Simulation summary

Calculations on NbW5Mo2 (#131) with PET-OMat-S (machine-learned potential) yield a G_VRH of 118.8 GPa, an E_Hill of 310.6 GPa, a maximum phonon frequency at Γ (simulation cell) of 276.2 1/cm, an energy difference ΔE with respect to the I4/mmm ordered configuration of -1.584 meV atom⁻¹, a Voigt-Reuss-Hill Poisson ratio ν_VRH of 0.307 and a polycrystalline longitudinal sound velocity of 5.274 km s⁻¹.
With WC, we obtain for ordered Cs0.25K0.25Na0.5MgAs (#107) a calculated minimum direct band gap of 0.872 eV.